CErN<sub>2</sub>NdO<sub>2</sub> (P3m1)
functional: r²SCAN shifted to the HSE06 gap
long-wavelength limit of the optical refractive index n<sub>∞</sub>: 1.96
high-frequency dielectric constant ε<sub>∞</sub>: 3.84
real refractive index (589 nm): 2.00
Δn(λ → ∞): 0.317
optical birefringence at 589 nm: 0.347
Abbe's number: 36

AlMoO3 (P21/m)
functional: r²SCAN+U shifted to the HSE06 gap
long-wavelength limit of the optical refractive index n<sub>∞</sub>: 2.02
high-frequency dielectric constant ε<sub>∞</sub>: 4.08
real refractive index (589 nm): 2.08
Δn(λ → ∞): 0.120
optical birefringence at 589 nm: 0.142
Abbe's number: 21

CsF<sub>6</sub>PtRb (P-31c)
functional: r²SCAN shifted to the HSE06 gap
long-wavelength limit of the optical refractive index n<sub>∞</sub>: 1.50
high-frequency dielectric constant ε<sub>∞</sub>: 2.25
real refractive index (589 nm): 1.51
Δn(λ → ∞): 0.016
optical birefringence at 589 nm: 0.017
Abbe's number: 56

Hf<sub>2</sub>O<sub>6</sub>PbSr (Imm2)
functional: r²SCAN shifted to the HSE06 gap
long-wavelength limit of the optical refractive index n<sub>∞</sub>: 2.16
high-frequency dielectric constant ε<sub>∞</sub>: 4.68
real refractive index (589 nm): 2.22
Δn(λ → ∞): 0.013
optical birefringence at 589 nm: 0.014
Abbe's number: 28

C<sub>10</sub>H<sub>11</sub>F<sub>3</sub>O<sub>2</sub>S (P2<sub>1</sub>)
functional: r²SCAN+rVV10 shifted to the HSE06 gap
long-wavelength limit of the optical refractive index n<sub>∞</sub>: 1.68
high-frequency dielectric constant ε<sub>∞</sub>: 2.81
real refractive index (589 nm): 1.71
Δn(λ → ∞): 0.118
optical birefringence at 589 nm: 0.130
Abbe's number: 30

TaN (I41md)
functional: r²SCAN shifted to the HSE06 gap
long-wavelength limit of the optical refractive index n<sub>∞</sub>: 4.15
high-frequency dielectric constant ε<sub>∞</sub>: 17.2
real refractive index (589 nm): 5.22
Δn(λ → ∞): 0.215
optical birefringence at 589 nm: 0.365
photon energy hν at the 1 per micron onset of direct absorption: 1.43 eV
measured: TaN (phase not stated): refractive index 3.538 (film, at 488 nm)

zinc(II) sulfide (ZnS) (P6<sub>3</sub>mc)
functional: r²SCAN shifted to the HSE06 gap
long-wavelength limit of the optical refractive index n<sub>∞</sub>: 2.28
high-frequency dielectric constant ε<sub>∞</sub>: 5.21
real refractive index (589 nm): 2.37
Δn(λ → ∞): 0.002
optical birefringence at 589 nm: 0.003
Abbe's number: 20
measured: ZnS (phase not stated): refractive index 2.4 (approximate); ZnS (wurtzite, P63mc): size of the birefringence 0.02; ZnS (zincblende, F-43m): electronic permittivity 5.14

FrAtBr2 (R-3m)
functional: r²SCAN shifted to the HSE06 gap+SOC
long-wavelength limit of the optical refractive index n<sub>∞</sub>: 2.02
high-frequency dielectric constant ε<sub>∞</sub>: 4.10
real refractive index (589 nm): 2.14
Δn(λ → ∞): 0.631
optical birefringence at 589 nm: 0.787
photon energy hν at the 1 per micron onset of direct absorption: 2.61 eV

ClN<sub>3</sub>Sr (P2<sub>1</sub>/m)
functional: r²SCAN shifted to the HSE06 gap
long-wavelength limit of the optical refractive index n<sub>∞</sub>: 1.86
high-frequency dielectric constant ε<sub>∞</sub>: 3.45
real refractive index (589 nm): 1.90
Δn(λ → ∞): 0.577
optical birefringence at 589 nm: 0.633
Abbe's number: 31

LuMoO4Br (P-1)
functional: r²SCAN shifted to the HSE06 gap
long-wavelength limit of the optical refractive index n<sub>∞</sub>: 2.05
high-frequency dielectric constant ε<sub>∞</sub>: 4.20
real refractive index (589 nm): 2.11
Δn(λ → ∞): 0.110
optical birefringence at 589 nm: 0.121
Abbe's number: 23

AsAuO<sub>4</sub>Pb (P2/c)
functional: r²SCAN shifted to the HSE06 gap
long-wavelength limit of the optical refractive index n<sub>∞</sub>: 2.07
high-frequency dielectric constant ε<sub>∞</sub>: 4.29
real refractive index (589 nm): 2.15
Δn(λ → ∞): 0.249
optical birefringence at 589 nm: 0.323
photon energy hν at the 1 per micron onset of direct absorption: 3.20 eV

Nd2(C3H2O6)3·6H2O (R32)
functional: r²SCAN+rVV10 shifted to the HSE06 gap
long-wavelength limit of the optical refractive index n<sub>∞</sub>: 1.54
high-frequency dielectric constant ε<sub>∞</sub>: 2.39
real refractive index (589 nm): 1.56
Δn(λ → ∞): 0.038
optical birefringence at 589 nm: 0.039
Abbe's number: 60

Sr7CaTi8O24 (Pm-3m)
functional: r²SCAN shifted to the HSE06 gap
long-wavelength limit of the optical refractive index n<sub>∞</sub>: 2.23
high-frequency dielectric constant ε<sub>∞</sub>: 4.95
real refractive index (589 nm): 2.31
Abbe's number: 18
photon energy hν at the 1 per micron onset of direct absorption: 3.74 eV
calculated onset–gap separation (E<sub>onset</sub> − E<sub>gap</sub>): 0.39 eV

CrCuF<sub>6</sub> (R-3)
functional: r²SCAN+U shifted to the HSE06 gap
long-wavelength limit of the optical refractive index n<sub>∞</sub>: 2.44
high-frequency dielectric constant ε<sub>∞</sub>: 5.94
real refractive index (589 nm): 2.37
Δn(λ → ∞): 0.173
optical birefringence at 589 nm: 0.208
photon energy hν at the 1 per micron onset of direct absorption: 1.75 eV

B<sub>2</sub>Ba<sub>2</sub>CdO<sub>6</sub> (C2/m)
functional: r²SCAN shifted to the HSE06 gap
long-wavelength limit of the optical refractive index n<sub>∞</sub>: 1.80
high-frequency dielectric constant ε<sub>∞</sub>: 3.24
real refractive index (589 nm): 1.82
Δn(λ → ∞): 0.062
optical birefringence at 589 nm: 0.064
Abbe's number: 54

F<sub>5</sub>LiTh (I4<sub>1</sub>/a)
functional: r²SCAN shifted to the HSE06 gap
long-wavelength limit of the optical refractive index n<sub>∞</sub>: 1.51
high-frequency dielectric constant ε<sub>∞</sub>: 2.28
real refractive index (589 nm): 1.52
Δn(λ → ∞): 0.006
optical birefringence at 589 nm: 0.006
Abbe's number: 95

Sr<sub>2</sub>P<sub>4</sub>O<sub>12</sub>·6H<sub>2</sub>O (P-1)
functional: r²SCAN shifted to the HSE06 gap
long-wavelength limit of the optical refractive index n<sub>∞</sub>: 1.54
high-frequency dielectric constant ε<sub>∞</sub>: 2.36
real refractive index (589 nm): 1.55
Δn(λ → ∞): 0.027
optical birefringence at 589 nm: 0.027
Abbe's number: 85

Nd<sub>2</sub>O<sub>5</sub>S<sub>2</sub>Zr<sub>2</sub> (I4/mmm)
functional: r²SCAN shifted to the HSE06 gap
long-wavelength limit of the optical refractive index n<sub>∞</sub>: 2.21
high-frequency dielectric constant ε<sub>∞</sub>: 4.87
real refractive index (589 nm): 2.28
Δn(λ → ∞): 0.006
optical birefringence at 589 nm: 0.012
Abbe's number: 23

CdLa<sub>2</sub>O<sub>4</sub> (C2/m)
functional: r²SCAN shifted to the HSE06 gap
long-wavelength limit of the optical refractive index n<sub>∞</sub>: 1.98
high-frequency dielectric constant ε<sub>∞</sub>: 3.91
real refractive index (589 nm): 2.02
Δn(λ → ∞): 0.055
optical birefringence at 589 nm: 0.061
Abbe's number: 30

(H3O)ReO4 (P-1)
functional: r²SCAN+rVV10 shifted to the HSE06 gap
long-wavelength limit of the optical refractive index n<sub>∞</sub>: 1.86
high-frequency dielectric constant ε<sub>∞</sub>: 3.46
real refractive index (589 nm): 1.90
Δn(λ → ∞): 0.052
optical birefringence at 589 nm: 0.055
Abbe's number: 30

Cs<sub>2</sub>Mg<sub>2</sub>Te<sub>3</sub> (C2/m)
functional: r²SCAN+rVV10 shifted to the HSE06 gap
long-wavelength limit of the optical refractive index n<sub>∞</sub>: 2.15
high-frequency dielectric constant ε<sub>∞</sub>: 4.63
real refractive index (589 nm): 2.28
Δn(λ → ∞): 0.014
optical birefringence at 589 nm: 0.025
photon energy hν at the 1 per micron onset of direct absorption: 3.27 eV

Nd3Cu3Sb4 (I-43d)
functional: r²SCAN shifted to the HSE06 gap
remark: 4f levels left out
long-wavelength limit of the optical refractive index n<sub>∞</sub>: 4.67
high-frequency dielectric constant ε<sub>∞</sub>: 21.8
real refractive index (589 nm): 5.04
photon energy hν at the 1 per micron onset of direct absorption: 0.73 eV
calculated onset–gap separation (E<sub>onset</sub> − E<sub>gap</sub>): 0.27 eV
photon energy hν at the 10 per micron onset of direct absorption: 1.34 eV

Cs2TiCl6 (Fm-3m)
functional: r²SCAN+rVV10 shifted to the HSE06 gap
long-wavelength limit of the optical refractive index n<sub>∞</sub>: 1.87
high-frequency dielectric constant ε<sub>∞</sub>: 3.48
real refractive index (589 nm): 1.94
Abbe's number: 15
photon energy hν at the 1 per micron onset of direct absorption: 3.73 eV
calculated onset–gap separation (E<sub>onset</sub> − E<sub>gap</sub>): 0.15 eV

CdF<sub>6</sub>MnRb<sub>2</sub> (Fm-3m)
functional: r²SCAN+U shifted to the HSE06 gap
long-wavelength limit of the optical refractive index n<sub>∞</sub>: 1.51
high-frequency dielectric constant ε<sub>∞</sub>: 2.29
real refractive index (589 nm): 1.53
Abbe's number: 60
photon energy hν at the 1 per micron onset of direct absorption: 4.78 eV
calculated onset–gap separation (E<sub>onset</sub> − E<sub>gap</sub>): 0.96 eV

C<sub>16</sub>H<sub>13</sub>ClN<sub>2</sub>O<sub>3</sub> (Cc)
functional: r²SCAN+rVV10 shifted to the HSE06 gap
long-wavelength limit of the optical refractive index n<sub>∞</sub>: 1.93
high-frequency dielectric constant ε<sub>∞</sub>: 3.71
real refractive index (589 nm): 2.07
Δn(λ → ∞): 0.079
optical birefringence at 589 nm: 0.185
Abbe's number: 7.0

Cl<sub>8</sub>InKMn<sub>2</sub> (C2/m)
functional: r²SCAN+U+rVV10 shifted to the HSE06 gap
long-wavelength limit of the optical refractive index n<sub>∞</sub>: 1.77
high-frequency dielectric constant ε<sub>∞</sub>: 3.14
real refractive index (589 nm): 1.81
Δn(λ → ∞): 0.041
optical birefringence at 589 nm: 0.047
Abbe's number: 30

F<sub>6</sub>In<sub>3</sub>Li (Fm-3m)
functional: r²SCAN shifted to the HSE06 gap
long-wavelength limit of the optical refractive index n<sub>∞</sub>: 1.88
high-frequency dielectric constant ε<sub>∞</sub>: 3.54
real refractive index (589 nm): 1.96
Abbe's number: 15
photon energy hν at the 1 per micron onset of direct absorption: 3.90 eV
calculated onset–gap separation (E<sub>onset</sub> − E<sub>gap</sub>): 0.23 eV

C<sub>4</sub>H<sub>5</sub>N<sub>9</sub>Zn (P2<sub>1</sub>/c)
functional: r²SCAN+rVV10 shifted to the HSE06 gap
long-wavelength limit of the optical refractive index n<sub>∞</sub>: 1.66
high-frequency dielectric constant ε<sub>∞</sub>: 2.77
real refractive index (589 nm): 1.68
Δn(λ → ∞): 0.054
optical birefringence at 589 nm: 0.058
Abbe's number: 46

C<sub>6</sub>H<sub>4</sub>N<sub>3</sub>NaO<sub>3</sub>S (P2<sub>1</sub>/c)
functional: r²SCAN+rVV10 shifted to the HSE06 gap
long-wavelength limit of the optical refractive index n<sub>∞</sub>: 1.76
high-frequency dielectric constant ε<sub>∞</sub>: 3.11
real refractive index (589 nm): 1.82
Δn(λ → ∞): 0.353
optical birefringence at 589 nm: 0.421
Abbe's number: 18

AuCl<sub>5</sub>Cs<sub>6</sub> (C2/m)
functional: r²SCAN+rVV10 shifted to the HSE06 gap
long-wavelength limit of the optical refractive index n<sub>∞</sub>: 1.69
high-frequency dielectric constant ε<sub>∞</sub>: 2.85
real refractive index (589 nm): 1.73
Δn(λ → ∞): 0.000
optical birefringence at 589 nm: 0.001
Abbe's number: 23

ClCuErO<sub>6</sub>Te<sub>2</sub> (P2<sub>1</sub>/c)
functional: r²SCAN shifted to the HSE06 gap
long-wavelength limit of the optical refractive index n<sub>∞</sub>: 1.92
high-frequency dielectric constant ε<sub>∞</sub>: 3.69
real refractive index (589 nm): 1.96
Δn(λ → ∞): 0.164
optical birefringence at 589 nm: 0.182
Abbe's number: 32

Ba<sub>3</sub>Ga<sub>2</sub>N<sub>4</sub> (C2/c)
functional: r²SCAN shifted to the HSE06 gap
long-wavelength limit of the optical refractive index n<sub>∞</sub>: 2.50
high-frequency dielectric constant ε<sub>∞</sub>: 6.26
real refractive index (589 nm): 2.71
Δn(λ → ∞): 0.087
optical birefringence at 589 nm: 0.133
photon energy hν at the 1 per micron onset of direct absorption: 2.71 eV